Calculated properties

(1 0 0) orthorhombic CaNi₂O₅ surface (Pmmn, no. 59), 8.9 Å thick
functional: DFT (PBEsol)
remark: doubtful: the cells may be in different spin or electronic states, so their differences needn't come from the stated change
work function: 4.29 eV

(0 1 0) orthorhombic ZrInSb₂ surface (Amm2, no. 38), 7.9 Å thick
functional: DFT (PBEsol)
work function: 4.43 eV

TaNbMoCr (F-43m), (110) surface, 8.9 Å film
functional: rMS-RPBEl
work function: 4.41 eV

(101̄0) hexagonal Zr₂Ga surface (P6₃/mmc, no. 194), 12.5 Å thick
functional: hybrid DFT (HSE06)
work function: 3.72 eV

SnAs, film with its surfaces parallel to the (100) planes, ~8 Å thick, outermost Sn replaced by In
functional: DFT (r2SCAN)
work function: 4.52 eV

Sc₃NiAl₃Si₂, film with its surfaces parallel to the (101̄0) planes, slab thickness of about 11 Å, indexed in the ordered cell, Sc atoms nearest the surface replaced with Y
functional: DFT (r2SCAN)
work function: 2.75 eV

(1 0 0) tetragonal Au₄In₂SnSb surface (I4/mmm, no. 139), 14.0 Å thick
functional: DFT (r2SCAN)
work function: 4.32 eV

(1 1 0) tetragonal IrRh₂Pt surface (P4/mmm, no. 123), 3.8 Å thick
functional: TM
work function: 5.54 eV